CoRh (P4/mmm) by r2SCAN -> net magnetic moment 1.53 μB per atom
Zr6C5 (C2/m), B atom occupying a C lattice site (site 1 of 3), site fraction 1/15 by r2SCAN -> density of states within about 0.4 eV of the Fermi level 0.255 states/eV per atom
barium tungstate (P21/m), S atom occupying an O lattice site (site 2 of 3), site fraction 1/16 by HSE06 -> calculated widest gap near the Fermi level 3.721 eV, calculated gap between filled and empty levels 3.721 eV
Nb2Ni9Cu (P4/mmm), Au substituting for Cu, 1 in 4 by rMS-RPBEl (remark: doubtful: it includes the strain energy of another functional's geometry) -> substitution energy 0.14 eV
NiRhSi4 (R-3m), (11-20) surface, 5.8 Å thin film by r2SCAN -> surface energy 1.47 J/m²
V8W (I4/mmm), Mn substituting for V (14-fold site), 1 in 24 by PBEsol -> density of states within about 0.4 eV of the Fermi level 1.334 states/eV per atom
ordered Sc0.5In0.5N (P1), Ti atom occupying a Sc lattice site (site 3 of 3), site fraction 1/6 by r2SCAN -> substitution energy 1.05 eV
Au3FrSe2 (P-3m1), I atom occupying a Se lattice site, site fraction 1/12 by r2SCAN (remark: doubtful) -> lattice constant c 5.415 Å
Zr3S2Se4, sheet by rev-vdW-DF2 -> ionization potential 6.03 eV
MoTaO4 (Cmmm) by HSE06 (remark: doubtful: it includes the strain energy of another functional's geometry) -> formation energy -2.16 eV per atom
Ga4PdPtSc2, slab model of the (010) surface, film thickness ~8 Å, plane indexed on the ordered lattice by vdW-DF-C09 -> calculated band gap 0.00 eV
InAgAu (P3m1), Zn atom occupying an In lattice site (site 4 of 4), site fraction 1/16 by r2SCAN -> lattice constant a 3.167 Å, lattice constant c 26.86 Å, mean distance from the doped site to its 12 nearest neighbours 2.962 Å, change in volume per atom -1.080 %